| crystal | symmetry | theory | hole effective mass (harmonic mean over directions) [m_0] |
|---|---|---|---|
| Cs6OCl4 | R-3c | DFT (LDA) | 5.046 |